DFT-PBE predicts that PbCaFeNbO6 in F-43m, no. 216 has an E_f of -2.04 eV atom⁻¹.
DFT-r2SCAN gives Ga3AlB2N6 in Cm, no. 8 (remark: doubtful: it includes the strain energy of another functional's geometry) an E_f of -0.37 eV atom⁻¹.
DFT-PBEsol predicts that LaP3O8 in Cm, no. 8 has an E_f of -2.24 eV atom⁻¹.
DFT-PBEsol gives Sn2GeSiO8 in I-4 an E_f of -1.92 eV atom⁻¹.
DFT-PBEsol gives In6GaPAs6 in R3m, no. 160 an E_f of -0.19 eV atom⁻¹.
PET-OMAD-S (machine-learned potential) gives Ba2AuSbSe4 in Pmmm, no. 47 an E_f of -0.86 eV atom⁻¹.
PET-OMat-S (machine-learned potential) predicts that InAl5P6 in Cm, no. 8 has an E_f of -0.55 eV atom⁻¹.
DFT-PBE predicts that Ba2SrTi3O9 in Amm2 (remark: doubtful: it includes the strain energy of another functional's geometry) has an E_f of -3.09 eV atom⁻¹.